DFT results

Mo self-diffusion in bulk Mo
functional: RPBE+D4
remark: the same calculation in r2SCAN missed its lab check; its dispersion energy is unsure
formation energy of the Mo vacancy: 3.40 eV

Mo self-diffusion along the coincidence interface of Mo(110) with Ta-terminated WC-type TaN(0001), coincidence-site match of 15:14 surface cells, θ = 0.4°, TaN strain 1.4%, -0.7%
functional: GGA-PBEsol
remark: the same calculation in r2SCAN missed its lab check; an idealized interface
formation energy of the Mo vacancy: 2.84 eV